Calculated properties

- wurtzite OZn [P63mc], C on the O site, charge 0, spin 1, about C1 symmetry, nucleus: Zn with 3 O at 1.96 to 1.98 Å and 1 C at 2.05 Å, 2.05 Å from the atom with the most spin: DFT-HSE06 (remark: the isotropic part lacks core polarization) isotropic hyperfine coupling constant of ⁶⁷Zn 24.4 MHz, ⁶⁷Zn dipolar hyperfine coupling T (A∥ = a_iso + 2T) 5.25 MHz
- InGaZnO4 [P2/m], Li on Zn's site next to Si on Ga's site, Ga and Zn ordered in rows, charge +1, spin 1/2, about C1 symmetry, nucleus: Zn with 4 O at 1.97 to 2.03 Å, 2.03 Å from the atom with the most spin: DFT-HSE06 (remark: the isotropic part lacks core polarization) isotropic hyperfine coupling constant of ⁶⁷Zn -13.7 MHz, ⁶⁷Zn dipolar hyperfine coupling T (A∥ = a_iso + 2T) -0.74 MHz